DFT results

Formula	Case	Functional	Remark	Result
reaction Mo(CH2CHCH2)Cp(CO)* → Mo(CH2CHCH2)(Cp)* + CO* on Mo(321)	-	harmonic transition-state theory on RPBE//rev-vdW-DF2	the barrier may be too low, as DFT didn't follow the whole path	log10 of the forward rate constant in s⁻¹ at 200 °C 6.2; log10 of the forward rate constant in s⁻¹ at 300 °C 7.4; log10 of the forward rate constant in s⁻¹ at 400 °C 8.3; log10 of the site-normalized backward rate constant in s⁻¹ at unit coverages, 300 °C 7.7
scission of CH3NCH* into CH3NC* and H* on the (100) face of the δ phase of Ni2Si terminated by Ni (axes b < a < c)	-	harmonic transition-state theory on optB88-vdW//rev-vdW-DF2	the same calculation in rev-vdW-DF2 missed its lab check on barriers	log10 of the forward rate constant in s⁻¹ at 200 °C 2.8; log10 of the forward rate constant in s⁻¹ at 300 °C 4.7; log10 of the forward rate constant in s⁻¹ at 400 °C 6.1; log10 of the site-normalized backward rate constant in s⁻¹ at unit coverages, 300 °C 6.0
reaction Ti(CH3CH(CH3)O)(NH2)* → Ti(CH3CH(CH3)OH)(NH)* on N/Ti-terminated TiN(100)	-	harmonic transition-state theory on optB88-vdW//rev-vdW-DF2	the same calculation in rev-vdW-DF2 missed its lab check on barriers	log10 of the forward rate constant in s⁻¹ at 200 °C -12.2; log10 of the forward rate constant in s⁻¹ at 300 °C -7.7; log10 of the forward rate constant in s⁻¹ at 400 °C -4.6; log10(k_rev/s⁻¹) at 300 °C 8.4
HCO* → CH* + O* on W(110)	-	harmonic transition-state theory on r²SCAN+rVV10//rev-vdW-DF2	the same calculation in rev-vdW-DF2 missed its lab check on barriers	log10 of the forward rate constant in s⁻¹ at 200 °C 11.4; log10 of the forward rate constant in s⁻¹ at 300 °C 11.7; log10 of the forward rate constant in s⁻¹ at 400 °C 12.0; log10 of the site-normalized backward rate constant in s⁻¹ at unit coverages, 300 °C -8.0
reaction Ru(cymene)(chd)* + O* → Ru(cymene)* + cyclo[CH(O)CH2CH2CHCHCH]* on Ru(0001)	chd: 1,3-cyclohexadiene, cymene: p-cymene	harmonic transition-state theory on optB88-vdW//rev-vdW-DF2	the same calculation in rev-vdW-DF2 missed its lab check on barriers; the path may rise further; the barrier may be too low, as DFT didn't follow the whole path; only an estimate, as no saddle converged	log10(k_f/s⁻¹) at 200 °C, per site at unit coverages -13.1; log10(k_f/s⁻¹) at 300 °C, per site at unit coverages -8.2; log10(k_f/s⁻¹) at 400 °C, per site at unit coverages -4.8; log10 of the site-normalized backward rate constant in s⁻¹ at unit coverages, 300 °C -22.5
AlH2Br* dissociation to AlHBr* + H* on the Al3Sc(111) surface exposing both Al and Sc	-	harmonic transition-state theory on r²SCAN+rVV10//rev-vdW-DF2	the same calculation in rev-vdW-DF2 missed its lab check on barriers	log10 of the forward rate constant in s⁻¹ at 200 °C 13.0; log10 of the forward rate constant in s⁻¹ at 300 °C 13.1; log10 of the forward rate constant in s⁻¹ at 400 °C 13.1; log10 of the site-normalized backward rate constant in s⁻¹ at unit coverages, 300 °C 8.8; log₁₀ of the surface reaction probability per collision from the gas phase at 300 °C 0.0
the reaction CH3CHCH2* → CH3CCH2* + H* on Al-terminated θ-CuAl2(001)	-	harmonic transition-state theory on r²SCAN+rVV10//rev-vdW-DF2	the same calculation in rev-vdW-DF2 missed its lab check on barriers	log10 of the forward rate constant in s⁻¹ at 200 °C -0.4; log10 of the forward rate constant in s⁻¹ at 300 °C 2.0; log10 of the forward rate constant in s⁻¹ at 400 °C 3.7; log10 of the site-normalized backward rate constant in s⁻¹ at unit coverages, 300 °C 3.6; log₁₀ of the surface reaction probability per collision from the gas phase at 300 °C -4.3
dissociation of adsorbed SiCl3OCH(CH3)2 into adsorbed CH3CH(CH3)O and SiCl3 on Si-terminated C49 TiSi2(021) (lattice parameters a < c < b)	-	harmonic transition-state theory on rev-vdW-DF2	this method missed its lab check on barriers; a lower path, on which other bonds change too, may exist	log10 of the forward rate constant in s⁻¹ at 200 °C -2.8; log10 of the forward rate constant in s⁻¹ at 300 °C -0.3; log10 of the forward rate constant in s⁻¹ at 400 °C 1.4; log10 of the site-normalized backward rate constant in s⁻¹ at unit coverages, 300 °C -8.4; log₁₀ of the surface reaction probability per collision from the gas phase at 300 °C -13.0
AlH(CH3)2* dissociation to AlH(CH3)* and CH3* on Al–Ni-terminated NiAl(110) with an adlayer of 12.8 Al atoms nm⁻²	cell cross-section 0.94 nm^2	harmonic transition-state theory on optB88-vdW//rev-vdW-DF2	the same calculation in rev-vdW-DF2 missed its lab check on clean surfaces' barriers; the surface itself rearranges	log10 of the forward rate constant in s⁻¹ at 200 °C 9.7; log10 of the forward rate constant in s⁻¹ at 300 °C 10.2; log10 of the forward rate constant in s⁻¹ at 400 °C 10.5; log₁₀ of the surface reaction probability per collision from the gas phase at 300 °C 0.0
cyclo[CH(SiI3)CHCHCHCH]* -> cyclo[CH(SiI2)CHCHCHCH]* + I* on Si-terminated CoSi2(111)	-	harmonic transition-state theory on optB88-vdW//rev-vdW-DF2	the same calculation in rev-vdW-DF2 missed its lab check on barriers	log10 of the forward rate constant in s⁻¹ at 200 °C 6.3; log10 of the forward rate constant in s⁻¹ at 300 °C 7.6; log10 of the forward rate constant in s⁻¹ at 400 °C 8.5; log10 of the site-normalized backward rate constant in s⁻¹ at unit coverages, 300 °C -0.7; log₁₀ of the surface reaction probability per collision from the gas phase at 300 °C -1.9
decomposition of adsorbed CH2C(O)CC(CH)O to adsorbed CH2C(O)CCO and adsorbed CH on the Ir(211) surface	-	harmonic transition-state theory on optB88-vdW//rev-vdW-DF2	the same calculation in rev-vdW-DF2 missed its lab check on barriers	log10 of the forward rate constant in s⁻¹ at 200 °C 0.2; log10 of the forward rate constant in s⁻¹ at 300 °C 2.6; log10 of the forward rate constant in s⁻¹ at 400 °C 4.3; log10 of the site-normalized backward rate constant in s⁻¹ at unit coverages, 300 °C 1.1
splitting of adsorbed MoO2Cl into adsorbed MoO2 and one chlorine adatom on the silicon-terminated (10-11) plane of hexagonal MoSi2	-	harmonic transition-state theory on rev-vdW-DF2	this method missed its lab check on barriers	log10 of the forward rate constant in s⁻¹ at 200 °C 5.8; log10 of the forward rate constant in s⁻¹ at 300 °C 6.9; log10 of the forward rate constant in s⁻¹ at 400 °C 7.7; log10 of the site-normalized backward rate constant in s⁻¹ at unit coverages, 300 °C 6.7
surface step H2O* + F* ⟶ HF* + OH* on tetragonal WSi2(112) terminated by Si	-	harmonic transition-state theory on optB88-vdW//rev-vdW-DF2	the same calculation in rev-vdW-DF2 missed its lab check on barriers; the surface itself rearranges	log10(k_f/s⁻¹) at 200 °C, per site at unit coverages 6.2; log10(k_f/s⁻¹) at 300 °C, per site at unit coverages 7.1; log10(k_f/s⁻¹) at 400 °C, per site at unit coverages 7.7; log10 of the site-normalized backward rate constant in s⁻¹ at unit coverages, 300 °C 10.6
*SiCl3N(C(CH3)(NCH3))(CH3) → *SiCl2N(C(CH3)(NCH3))(CH3) + *Cl on RuSi(110) (CsCl type, Ru/Si-term.)	-	harmonic transition-state theory on RPBE//rev-vdW-DF2	an adsorbed state has a lower form, perhaps behind a barrier; a lower, chelated state may have been missed; the reactant is unbound in this method, so this means little	log10 of the forward rate constant in s⁻¹ at 200 °C -2.0; log10 of the forward rate constant in s⁻¹ at 300 °C 0.4; log10 of the forward rate constant in s⁻¹ at 400 °C 2.2
formation of BH* and hfac* from BHOC(CF3)(CHC(CF3)(O))* on the (211) facet of Rh	hfac: hexafluoroacetylacetonate	harmonic transition-state theory on rev-vdW-DF2	this method missed its lab check on barriers; further bonds break past the saddle	log10 of the forward rate constant in s⁻¹ at 200 °C 5.4; log10 of the forward rate constant in s⁻¹ at 300 °C 6.7; log10 of the forward rate constant in s⁻¹ at 400 °C 7.6; log10 of the site-normalized backward rate constant in s⁻¹ at unit coverages, 300 °C 7.2
the reaction Nb(CH3)2* → Nb(CH2)(CH3)* + H* on Si-terminated NbSi2(10-12)	-	harmonic transition-state theory on rev-vdW-DF2	this method missed its lab check on barriers; a bond is so stretched that an adsorbate may be little more than its pieces	log10 of the forward rate constant in s⁻¹ at 200 °C 5.2; log10 of the forward rate constant in s⁻¹ at 300 °C 6.5; log10 of the forward rate constant in s⁻¹ at 400 °C 7.5
elementary step Al(CH3)Cl2* + * → AlCl2* + CH3* on Al-terminated Al3Ti(110)	-	harmonic transition-state theory on optB88-vdW//rev-vdW-DF2	the same calculation in rev-vdW-DF2 missed its lab check on barriers	log10 of the forward rate constant in s⁻¹ at 200 °C 8.4; log10 of the forward rate constant in s⁻¹ at 300 °C 9.1; log10 of the forward rate constant in s⁻¹ at 400 °C 9.5; log10 of the site-normalized backward rate constant in s⁻¹ at unit coverages, 300 °C 11.6; log₁₀ of the surface reaction probability per collision from the gas phase at 300 °C 0.0